First-principles data

TiZrP₂Cl₂, 2D slab, +0.5% biaxial strain in its plane | LDA (remark: doubtful) | workfunction: 5.81 eV
ReMoS₄, 2D slab, -2.4% biaxial strain in its plane | PBE | workfunction: 4.52 eV